Calculated properties

crystal, symmetry, system, method, remark, result
Si2N2O, Cmc21, "Sc on Si's site, net spin 2 μB at charge +1 and 1 μB at charge 0", HISS, such values missed their lab check, "effective phonon energy at charge +1, +1/0 configuration coordinate 63 meV; reorganization energy in charge state 0, from the optimized geometry of charge state +1 1.14 eV; Huang–Rhys factor in charge state 0, starting from the geometry of charge state +1 15; effective phonon energy at charge 0, +1/0 configuration coordinate 70 meV; PL band width W(0 K) for electron capture by the +1 state 0.71 eV"
InGaZnO4 (IGZO), P2/m, "Li_Zn-Al_Ga complex, cation-ordered cell, M = 1 μB at charge 0, M = 0 μB at charge -1", HISS, the pair isn't bound at some charges; such values missed their lab check, "effective phonon energy at charge 0, 0/-1 configuration coordinate 34 meV; reorganization energy in charge state -1, from the optimized geometry of charge state 0 1.47 eV; Huang–Rhys factor in charge state -1, starting from the geometry of charge state 0 34; effective phonon energy at charge -1, 0/-1 configuration coordinate 39 meV; PL band width W(0 K) for electron capture by the 0 state 0.59 eV"
anatase titania, -, "Y_Ti, total magnetization (μB): 1 for q = 0, 0 for q = -1", DD-r²SCAN, the same atoms are lower as another defect; such values missed their lab check, "effective phonon energy at charge 0, 0/-1 configuration coordinate 35 meV; reorganization energy in charge state -1, from the optimized geometry of charge state 0 1.57 eV; Huang–Rhys factor in charge state -1, starting from the geometry of charge state 0 37; effective phonon energy at charge -1, 0/-1 configuration coordinate 39 meV; PL band width W(0 K) for electron capture by the 0 state 0.60 eV"
baddeleyite-type hafnia, -, "Al_Hf-Al_Hf complex, total magnetization (μB): 1 for q = +1, 0 for q = 0", DD-r²SCAN, the same atoms are lower as another defect; such values missed their lab check, "effective phonon energy at charge +1, +1/0 configuration coordinate 29 meV; reorganization energy in charge state 0, from the optimized geometry of charge state +1 1.56 eV; Huang–Rhys factor in charge state 0, starting from the geometry of charge state +1 48; effective phonon energy at charge 0, +1/0 configuration coordinate 29 meV; PL band width W(0 K) for electron capture by the +1 state 0.58 eV"